crystal & system & functional & remark & result \\
\hline
α-cristobalite SiO2(101) with 4.9 single silanols per nm² & band of the bend of OH bonded to Si (mixed with the Si-O stretch of OH bonded to Si; motion of the slab's own bonds; 2 modes per cell) at the reacting site before the step Ru(chd)(CO)3 → Ru(chd)(CO)2* + CO (chd = 1,3-cyclohexadiene), 1.6 nm² cell & PBEsol & not checked against measurements; rough, from few k-points & in-plane IR intensity per cell (x + y) 220 km/mol \\
InGaZnO4 (amorphous, surface OH: 6.9 nm⁻²) & band of the Ga-O stretch of O bonded to Ga and Mo (mixed with the Mo-O stretch of O bonded to Ga and Mo; one mode per cell) at the reacting site before the step O-H* + O-MoO2Cl* → (O)2MoO2* + HCl (earlier: MoO2Cl2 binds at O-H and loses Cl as HCl), in-plane cell area of 1.2 nm² & rev-vdW-DF2 & not checked against measurements; one small patch, and a learned potential made the glass; less sure, as it couples to atoms that were held & IR intensity per cell from the dynamic dipole normal to the surface 5.4 km/mol \\
H-passivated Si(100)-2×1 surface made up of H–Si–Si–H dimers & band of the wag of H bonded to two B (mixed with the motion of the slab's own bonds; Si-B stretch of BH bonded to B and Si; the lower in wavenumber of 2 such; one mode per cell) at the reacting site after the step Si-H* + B2H6 → Si-B2H5* + H2, in-plane cell area of 1.2 nm² & PBEsol & not checked against measurements; the product may have lower forms & IR intensity per cell from the dynamic dipole normal to the surface 3.1 km/mol \\
bare W(110) & band of the umbrella of CH3 bonded to C (one mode per cell) at the reacting site after the step EtSH → SEt* + H* (EtSH dissociates at a bond to H), 1.1 nm² cell & r2SCAN+rVV10 & not checked against measurements; the product may have lower forms & IR intensity per cell from the dynamic dipole normal to the surface 0.0 km/mol \\
HfO2(-111) (monoclinic, hydroxylated, terminal OH 2.3/nm², bridging OH 2.3/nm²) & band of the symmetric Hf-O stretch of OH bonded to two Hf (mixed with the bend of OH bonded to two Hf; one mode per cell) at the reacting site after the step OH* + MeSO3H → O3SMe* + H2O, in-plane cell area of 1.3 nm² & PBEsol & not checked against measurements; the product may have lower forms; less sure, as it couples to atoms that were held; rough, from few k-points & in-plane IR intensity per cell (x + y) 37 km/mol \\
bare TiN(100) surface & band of the antisymmetric C-H stretch of CH3 bonded to Si (4 modes per cell) at the reacting site after the step SiMe3Cl → SiMe3* + Cl*, in-plane cell area of 1.2 nm² & rev-vdW-DF2 & not checked against measurements; the product may have lower forms & IR intensity per cell from the dynamic dipole normal to the surface 5.7 km/mol \\
bare Ru(0001) & band of the antisymmetric deformation of CH3 bonded to In (4 modes per cell) at the reacting site after the step InMe3 → InMe2* + Me*, 1.0 nm² cell & r2SCAN+rVV10 & not checked against measurements; the product may have lower forms & IR intensity per cell from the dynamic dipole normal to the surface 0.0 km/mol \\
clean germanium (100) surface with p(2×2) dimer buckling & band of the Hf-N stretch of N bonded to two C and Hf (mixed with the rock of CH3 bonded to N; symmetric N-C stretch of CH3 bonded to N; one mode per cell) at the reacting site after the step Hf(NMe2)4 → Hf(NMe2)3* + NMe2*, in-plane cell area of 1.3 nm² & r2SCAN+rVV10 & not checked against measurements; the product may have lower forms & IR intensity per cell from the dynamic dipole normal to the surface 0.6 km/mol \\
β-Si3N4(0001) with surface densities of 6.0 nm⁻² for NH2 and 6.0 nm⁻² for NH & band of the antisymmetric N-H stretch of weakly hydrogen-bonded NH2 bonded to Hf and Si (one mode per cell) at the reacting site before the step N-Hf(NH2)(NMe2)2* + NH3 → N-Hf(NH2)2(NMe2)* + HNMe2 (earlier: Hf(NMe2)4 binds at N-H and loses NMe2 as HNMe2, then NH3 replaces the grafted group's NMe2 with NH2, releasing HNMe2), in-plane cell area of 1.5 nm² & PBEsol & not checked against measurements; rough, from few k-points & in-plane IR intensity per cell (x + y) 36 km/mol \\
bare Ir(111) & band of the bend of IrH bonded to 9 Ir (2 modes per cell) at the reacting site before the step Cl* + H* → HCl (earlier: HCl dissociates at a bond to H), 1.0 nm² cell & r2SCAN+rVV10 & not checked against measurements & IR intensity per cell from the dynamic dipole normal to the surface 0.1 km/mol \\
bare Co(0001) & band of the Mo-O stretch of O bonded to Co and Mo (one mode per cell) at the reacting site after the step MoO2Cl2 → MoO2Cl* + Cl*, 0.8 nm² cell & rev-vdW-DF2 & not checked against measurements; the product may have lower forms & IR intensity per cell from the dynamic dipole normal to the surface 1.7 km/mol \\
uncovered (110) face of molybdenum & band of the wag of H bonded to Mo and Si (one mode per cell) at the reacting site after the step SiH3* → SiH2* + H* (earlier: SiH4 dissociates at its bond to H), in-plane cell area of 1.1 nm² & PBEsol & not checked against measurements; the product may have lower forms & IR intensity per cell from the dynamic dipole normal to the surface 0.0 km/mol \\